Within mBJ, Pb substituting for V in YVO4 (C2/c) (1 in 4) is found to have a cell spin magnetic moment of 1 μ_B and a max. atomic spin moment ms of 0.360 μ_B.
Within N12, a neutral O vacancy (site 3 of 4) in Na4CoO4 (P-1) (36-atom cell) (remark: not the ground state; doubtful: the moment doesn't fit the electron count, so bands are partly filled on this k-mesh) is found to have a cell spin magnetic moment of 15.51 μ_B and a max. atomic spin moment ms of 2.793 μ_B.
An Ag-for-Zn substitution (site 6 of 6) in ZnO (P3m1, trigonal) (dopant: Ag, 5.56%) was studied in r2SCAN meta-GGA (remark: doubtful: the moment doesn't fit the electron count, so bands are partly filled on this k-mesh), where its cell spin magnetic moment equals 0.838 μ_B and its max. atomic spin moment ms equals 0.211 μ_B.
Within DFT (PBEsol), a neutral Mg-site vacancy (site 1 of 2) in Mg2Zn2Se3Te (Cm, monoclinic) (32-atom supercell) (remark: doubtful: the moment doesn't fit the electron count, so bands are partly filled on this k-mesh) is found to have a cell spin magnetic moment of 1.022 μ_B and a max. atomic spin moment ms of 0.224 μ_B.
Within r²SCAN+rVV10, a neutral Li interstitial in TlMnSbI6 (P312) (27-atom cell) is found to have a cell spin magnetic moment of 14 μ_B and a max. atomic spin moment ms of 4.605 μ_B.
An In-for-Pb substitution (site 1 of 2) in LiScPb2O6 (R3, rhombohedral) (dopant: In, 25%) was studied in HSE06 hybrid DFT, where its cell spin magnetic moment equals 1 μ_B and its max. atomic spin moment ms equals 0.286 μ_B.
Within r²SCAN+D3(BJ), a neutral Ga-site vacancy (site 5 of 8) in Ga8Te3Se3S2 (Cm, monoclinic) (32-atom supercell) (remark: doubtful) is found to have a cell spin magnetic moment of 0.224 μ_B and a max. atomic spin moment ms of 0.043 μ_B.
A vanadium-for-Zn substitution in ordered Hg0.6Zn0.4Te (Cm, monoclinic) (on 1 of 6 sublattice sites) was studied in r²SCAN+D3(BJ)-ATM (remark: doubtful: the moment doesn't fit the electron count, so bands are partly filled on this k-mesh), where its cell spin magnetic moment equals 2.889 μ_B and its max. atomic spin moment ms equals 2.568 μ_B.
A Co-for-Cu substitution (site 2 of 3) in Ag3Cu3P2S8 (P1, triclinic) (on 1 of 6 sublattice sites) was studied in r²SCAN+rVV10, where its cell spin magnetic moment equals 2 μ_B and its max. atomic spin moment ms equals 1.809 μ_B.
Within PBEsol+D3(BJ), an Ag-for-Mg substitution in Sr2MgSO6 (Fm-3m, cubic) (on 1 of 4 sublattice sites) (remark: doubtful) is found to have a cell spin magnetic moment of 0.091 μ_B and a max. atomic spin moment ms of 0.007 μ_B.
Mg substituting for Li in LiMnO2 (Fddd) (1 in 8) was studied in PBEsol+U, where its cell spin magnetic moment equals 1 μ_B and its max. atomic spin moment ms equals 4.549 μ_B.
A Cu-for-Sc substitution in wolframite-type ScTaO4 (on 1 of 4 sublattice sites) was studied in r2SCAN meta-GGA, where its cell spin magnetic moment equals 2 μ_B and its max. atomic spin moment ms equals 1.042 μ_B.
Within PBEsol+SOC, a P-for-S substitution (site 1 of 3) in Ba2TeS4 (P21/m, monoclinic) (on 1 of 16 sublattice sites) is found to have a cell spin magnetic moment of 0.998 μ_B, a max. atomic spin moment ms of 0.211 μ_B and a largest absolute orbital contribution to an atom's magnetic moment of 0.006 μ_B.
A neutral Sn-site vacancy in Li2MnSnSe4 (I-4, tetragonal) (32-atom supercell) was studied in r2SCAN meta-GGA, where its cell spin magnetic moment equals 0.000 μ_B and its max. atomic spin moment ms equals 4.135 μ_B.
A neutral F vacancy in MnVP2O8F2 (P-1) (28-atom cell) was studied in N12, where its cell spin magnetic moment equals 9.001 μ_B and its max. atomic spin moment ms equals 3.515 μ_B.
Within r2SCAN meta-GGA, an As-for-Te substitution in Ag2In2S3Te (C2, monoclinic) (dopant: As, 12.5%) is found to have a cell spin magnetic moment of 1 μ_B and a max. atomic spin moment ms of 0.316 μ_B.
Within DFT-LDA, an Au-for-Nb substitution in palmierite-type Ba3Nb2O8 (on 1 of 4 sublattice sites) (remark: doubtful: the moment doesn't fit the electron count, so bands are partly filled on this k-mesh) is found to have a cell spin magnetic moment of 1.521 μ_B and a max. atomic spin moment ms of 0.443 μ_B.
Within r²SCAN+rVV10, a neutral Pb-on-S antisite (next to 3 Bi and 3 Pb) in Pb2Bi2S3Po2 (P-3m1, trigonal) (36-atom supercell) is found to have a cell spin magnetic moment of 2 μ_B and a max. atomic spin moment ms of 0.423 μ_B.
An Y-for-Ba substitution in Rb2BaO2 (C2/m, monoclinic) (on 1 of 7 sublattice sites) was studied in HSE06 hybrid DFT (remark: doubtful), where its cell spin magnetic moment equals 0.000 μ_B and its max. atomic spin moment ms equals 0.000 μ_B.
A neutral Br vacancy in KNaHg2Br6 (R-3) (40-atom cell) was studied in DFT-LDA, where its cell spin magnetic moment equals 0.948 μ_B and its max. atomic spin moment ms equals 0.266 μ_B.
A neutral Ag interstitial in KAgHfF6 (P312) (27-atom cell) was studied in DFT (PBEsol), where its cell spin magnetic moment equals 0.927 μ_B and its max. atomic spin moment ms equals 0.161 μ_B.
Within r2SCAN meta-GGA, a Pt-for-Ag substitution in tetragonal AgGaS2 (on 1 of 8 sublattice sites) is found to have a cell spin magnetic moment of 0.998 μ_B and a max. atomic spin moment ms of 0.534 μ_B.
Within DFT (PBEsol), a Fe-for-Zn substitution (site 1 of 8) in ZnS (P3m1, trigonal) (on 1 of 24 sublattice sites) is found to have a cell spin magnetic moment of 4 μ_B and a max. atomic spin moment ms of 3.154 μ_B.
Within N12, a Sn-for-Mn substitution (site 1 of 2) in CoMn2TiO6 (R3, rhombohedral) (on 1 of 8 sublattice sites) is found to have a cell spin magnetic moment of 15 μ_B and a max. atomic spin moment ms of 3.213 μ_B.
Within MS0, a neutral Mg-site vacancy in CaMg2MnSe4 (Fmmm, orthorhombic) (32-atom supercell) is found to have a cell spin magnetic moment of 2 μ_B and a max. atomic spin moment ms of 4.382 μ_B.
Within r2SCAN meta-GGA, S substituting for O (site 1 of 3) in Ba2LaRuO6 (P-1) (1 in 24) (remark: not the ground state) is found to have a cell spin magnetic moment of 12 μ_B and a max. atomic spin moment ms of 1.792 μ_B.
A Hf-for-Al substitution in WAlO4 (C2/m, monoclinic) (on 1 of 6 sublattice sites) was studied in DFT (PBEsol) (remark: doubtful: the moment doesn't fit the electron count, so bands are partly filled on this k-mesh), where its cell spin magnetic moment equals 1.79 μ_B and its max. atomic spin moment ms equals 0.454 μ_B.
A F-for-O substitution in SrRuTeO6 (P312, trigonal) (on 1 of 18 sublattice sites) was studied in N12, where its cell spin magnetic moment equals 5 μ_B and its max. atomic spin moment ms equals 1.233 μ_B.
Within r²SCAN+rVV10, a Sn-for-Bi substitution (site 2 of 3) in AgBi3O4Br2 (Amm2, orthorhombic) (on 1 of 9 sublattice sites) is found to have a cell spin magnetic moment of 1 μ_B and a max. atomic spin moment ms of 0.176 μ_B.
A Fe-for-Hg substitution in tiemannite (HgSe) (on 1 of 27 sublattice sites) was studied in DFT (PBEsol) (remark: doubtful: the moment doesn't fit the electron count, so bands are partly filled on this k-mesh), where its cell spin magnetic moment equals 4.25 μ_B and its max. atomic spin moment ms equals 3.218 μ_B.
Within DFT-LDA, a neutral In self-interstitial in CsYIn2Br6 (R3, rhombohedral) (30-atom supercell) (remark: doubtful: the moment doesn't fit the electron count, so bands are partly filled on this k-mesh) is found to have a cell spin magnetic moment of 0.556 μ_B and a max. atomic spin moment ms of 0.076 μ_B.
Fe substituting for V in VSe (Cmcm) (1 in 16) was studied in r2SCAN meta-GGA, where its cell spin magnetic moment equals 1 μ_B and its max. atomic spin moment ms equals 3.331 μ_B.